PBE predicts that IrPt3Si4 in Pm has a shortest distance from Ir to its first shell of neighbours of 2.416 Å and a longest distance from Ir to its first shell of neighbours of 2.963 Å. r2SCAN predicts that monoclinic IrTiSi2 in P21/m, No. 11 has a shortest distance from Ir to its first shell of neighbours of 2.426 Å and a longest distance from Ir to its first shell of neighbours of 2.588 Å. r2SCAN gives IrNi3Si4 in Cc a shortest distance from Ir to its first shell of neighbours of 2.343 Å and a longest distance from Ir to its first shell of neighbours of 2.452 Å. PBEsol gives monoclinic IrW3Ti4Si8 in Pm, No. 6 a shortest distance from Ir to its first shell of neighbours of 2.475 Å and a longest distance from Ir to its first shell of neighbours of 2.595 Å. r2SCAN predicts that RuIrO4 in Cmmm (-0.8% biaxial strain in the (010) plane) (remark: doubtful) has a shortest distance from Ir to its first shell of neighbours of 1.969 Å. PBE predicts that monoclinic NiIr2TiSi4 in Pm, No. 6 has a shortest distance from Ir to its first shell of neighbours of 2.319 Å and a longest distance from Ir to its first shell of neighbours of 2.722 Å.